Calculated properties

| crystal | symmetry | method | total magnetic moment per atom [μ_B/atom] |
|---|---|---|---|
| monoclinic Pt3Rh2Ni4 | C2/m, no. 12 | r²SCAN | 0.72 |